* orthorhombic BeB$_2$C$_2$(011) surface (Pmmn), 2 C termination above Be: r²SCAN position of filled surface states above the valence band edge 0.29 eV, mean of the two principal surface stresses (tension positive) 1.7 N/m
* rhombohedral VB$_3$(10$\bar{1}$4) surface (R$\bar{3}$m), B termination above V, B and B: r²SCAN electron work function 5.26 eV
* 4H-carborundum, complex of substitutional P on the Si site and a C self-interstitial: HSE06 (0/1-) CTL above the VBM 2.08 eV, (0/1-) CTL below the CBM 1.06 eV
* CdZn4Se5 (R3m), Cr on Zn's site, site 3a at 0 0 0.8, in the growth that favours it most: r²SCAN with HSE06 band edges (remark: further charges may be stable) formation energy with the Fermi level at midgap 0.80 eV
* CdGaSbSe (R3m), Cd vacancy: r²SCAN+rVV10 with HSE06 band edges (remark: further charges may be stable) (1-/2-) CTL above the VBM 0.39 eV, (1-/2-) CTL below the CBM 0.57 eV
* monoclinic ordered Hg$_{0.5}$Cd$_{0.5}$O (C2/m), substitutional Li on the Hg site: DD-RSH-CAM (remark: The perfect crystal gains by a distortion that a defect or a carrier set off in another calculation, so it is probably unstable at 0 K, and these numbers are for the undistorted form) zero-phonon line for electron capture in charge state 0 0.96 eV, lattice reorganization energy λ (e⁻ capture, initial q = 0) 1.08 eV, avg. phonon energy (e⁻ capture at q = 0) 35 meV, Huang–Rhys factor (lower bound) for electron capture in the 0 charge state 31.0, classical energy barrier to non-radiative electron capture by the defect in charge state 0 0.00 eV
* α-quartz germanium(IV) oxide, diffusion of interstitial B, charge state +1: r²SCAN (remark: this method missed its lab check) ΔE$_m$ for three-dimensional migration 2.80 eV
* ZrAl3-type MnPd$_3$(001) surface, MnPd termination above 2 Pd: r²SCAN electron work function 4.54 eV